Computed values

compound; symmetry; system; theory; remark; result
Mn2Ir4HgGe; R-3m; +3% biaxial strain in the (0001) plane; PBE; -; "DOS near EF (about ±0.2 eV) 0.624 states/eV per atom; spin polarisation of the electronic states near the Fermi level 84.54 %; maximum spin magnetic moment on a single atom 3.489 μB; strain energy Es 29.20 meV per atom; half-trace of the in-plane stress tensor (compression negative) 10.03 GPa"
ordered K0.5Rb0.5Au; Fm-3m; -2.4% biaxial strain in the (001) plane; PBE; -; "strain energy Es 3.233 meV per atom; half-trace of the in-plane stress tensor (compression negative) -0.583 GPa"
ordered InSbSe1.5Te1.5; Cm; on the lattice of Bi2Sb2Se3Te3; rev-vdW-DF2; -; calculated Eg^dir 0.506 eV
ordered NiSi0.25Ge0.75; Pm; -2.4% biaxial strain in the (100) plane; r²SCAN; doubtful; strain energy Es 11.14 meV per atom
Mn5CdSe; P4/mmm; -; LDA; -; "DOS near EF (about ±0.4 eV) 0.914 states/eV per atom; maximum spin magnetic moment on a single atom 2.882 μB"
InGa2P2As; P3m1; -; PET-MAD-S 1.6 (machine-learned potential); -; "C44 34.16 GPa; Voigt-Reuss-Hill Poisson ratio ν_VRH 0.262; Vickers hardness HV from an empirical formula 5.819 GPa; polycrystalline longitudinal sound velocity 5.021 km s⁻¹; transverse sound velocity vt of the polycrystalline aggregate 2.852 km s⁻¹; θD from the mean sound velocity 332.7 K"
Zr4CoAu; I422; -; r2SCAN+rVV10; -; DOS near EF (about ±0.2 eV) 1.164 states/eV per atom
Sr3Ti2ZrO9; P4/mmm; -; MACE-MPA-0 (machine-learned potential); -; V/N 13 Å³/atom